Cr₂WReTa₄ (space group Pmm2)
functional: GGA-PBEsol
cell volume per atom: 15.3 Å3/atom

Mo2RhCo (space group P4/mmm)
functional: GGA-PBEsol
cell volume per atom: 13.4 Å3/atom

CdAgLaP₂ (space group P3m1)
functional: PET-OMat-S (machine-learned potential)
cell volume per atom: 22.7 Å3/atom

Al₂Ti₂PtRh₂ (space group R3m), m/n superlattice, m = 1, n = 1
functional: r²SCAN
cell volume per atom: 15.5 Å3/atom